{"formula": "lautite (CuAsS)", "sg": "Pnma", "case": "(010) surface, 7.5 Å film", "xc": "DFT (PBEsol)", "mean distance to the nearest neighbour [Å]": 2.237, "distance between the film's outermost nuclei [Å]": 5.930, "shortest distance between two atoms [Å]": 2.201}
{"formula": "Al₂Ga₃AsSb₄", "sg": "Cm, #8", "case": "(010) face, film thickness 4.3 Å", "xc": "DFT (PBEsol)", "mean distance to the nearest neighbour [Å]": 2.535, "distance between the film's outermost nuclei [Å]": 2.977, "shortest distance between two atoms [Å]": 2.409}
{"formula": "Ni₂MnCl₆", "sg": "C2/m, #12", "case": "sheet, N = 2 layers", "xc": "rev-vdW-DF2", "mean distance to the nearest neighbour [Å]": 2.404, "height between the outermost atoms [Å]": 8.594, "mean spacing of the layers [Å]": 5.789}
{"formula": "ZnSnS₂", "sg": "R3m, #160", "case": "sheet, thickness 1 layer", "xc": "rev-vdW-DF2", "mean distance to the nearest neighbour [Å]": 2.439, "height between the outermost atoms [Å]": 4.790, "lattice constant a [Å]": 3.840}